r2SCAN meta-GGA run on ZrMo2 Laves phase finished: near-Fermi-level density of states (DOS, window half-width ≈ 0.4 eV) = 0.573 states/eV per atom
GGA-PBEsol run on V7WMo4Pd4 [I4mm, No. 107] (remark: doubtful: the average over energy may be far from the value at the Fermi level itself, and can even change the other way) finished: near-Fermi-level density of states (DOS, window half-width ≈ 0.4 eV) = 0.755 states/eV per atom
HSE06 hybrid DFT run on ScTi3 [Pmmn, No. 59], neutral vacancy on the Ti sublattice (site 1 of 2), cell size N_atoms = 32 finished: near-Fermi-level density of states (DOS, window half-width ≈ 0.4 eV) = 0.802 states/eV per atom
r2SCAN+SOC run on Zr2Nb2WC5 [Cm, No. 8] finished: near-Fermi-level density of states (DOS, window half-width ≈ 0.4 eV) = 0.293 states/eV per atom
r2SCAN+SOC run on La4Te2SeS [P2/m, No. 10] finished: near-Fermi-level density of states (DOS, window half-width ≈ 0.4 eV) = 0.497 states/eV per atom
BEEF-vdW run on HfZrMoRh [P4mm, No. 99] finished: near-Fermi-level density of states (DOS, window half-width ≈ 0.4 eV) = 0.803 states/eV per atom
r2SCAN+SOC run on La2PtAl3 [R-3m, No. 166], neutral vacancy on the La sublattice, cell size N_atoms = 24 finished: near-Fermi-level density of states (DOS, window half-width ≈ 0.4 eV) = 0.562 states/eV per atom
r2SCAN meta-GGA run on UB2C [R-3m, No. 166], substitutional S on the C site, 1 out of 6 finished: near-Fermi-level density of states (DOS, window half-width ≈ 0.4 eV) = 0.587 states/eV per atom, spin polarisation near the Fermi level = 39.36 %, net spin magnetic moment per cell = 11.32 Bohr magnetons, largest single-site spin moment (m_max) = 2.062 Bohr magnetons
GGA-PBEsol run on Zr3Ir2NiZn2Ga [Cm] finished: near-Fermi-level density of states (DOS, window half-width ≈ 0.4 eV) = 0.635 states/eV per atom
TM run on Pt2Sn3 [P6_3/mmc, No. 194] finished: near-Fermi-level density of states (DOS, window half-width ≈ 0.4 eV) = 0.314 states/eV per atom
r2SCAN+rVV10 run on Sr3NiAg [P-1, No. 2], neutral vacancy on the Ni sublattice, cell size N_atoms = 30 finished: near-Fermi-level density of states (DOS, window half-width ≈ 0.4 eV) = 0.806 states/eV per atom
MS0 run on Sc2Zr2Fe2SiGe3 [Cm, No. 8] finished: near-Fermi-level density of states (DOS, window half-width ≈ 0.4 eV) = 0.613 states/eV per atom
SOGGA run on YAuAgIn [Imm2, No. 44] finished: near-Fermi-level density of states (DOS, window half-width ≈ 0.4 eV) = 0.362 states/eV per atom
GGA-PBEsol run on PdCoO2 delafossite, substitutional Sb on the Pd site, 1 out of 7 finished: near-Fermi-level density of states (DOS, window half-width ≈ 0.4 eV) = 0.338 states/eV per atom
r2SCAN+SOC run on Ni3Cu3Al2 [R3m, No. 160], substitutional Pt on the Cu site (next to 4 Al, 1 Cu and 3 Ni), 1 out of 12 finished: near-Fermi-level density of states (DOS, window half-width ≈ 0.4 eV) = 0.529 states/eV per atom
vdW-DF3-opt1 run on C14 Laves phase Na2Ba [P6_3/mmc, No. 194] finished: near-Fermi-level density of states (DOS, window half-width ≈ 0.4 eV) = 0.858 states/eV per atom